Q: What does GGA-PBEsol give for RhAl (CsCl prototype), Σ3 (111)[1-10] symmetric tilt grain boundary, W on Al site (area per solute atom of 0.61 nm²) (remark: not checked against measurements)?
A: The lowest segregation energy, referenced to a substitutional site in bulk RhAl (negative values favour segregation) is -0.46 eV.